{"compound": "Si(100)-(2×1), with one H on each dimer atom, after adding 5.1 HCl per nm²", "system": "one impact of a neutral 25 eV Ar atom, normal incidence, aimed 0.1 Å from the highest Si atom, on a line passing 1.65 Å from an Cl 1.1 Å above the top and 0.10 Å from an Si at the top, slab at 0 K", "method": "PBEsol on r2SCAN geometries", "remark": "not checked against measurements; one trajectory, not a mean", "E_final − E_initial (relaxed slab + outgoing species at rest vs. untouched slab + free projectile) [eV]": 4.97}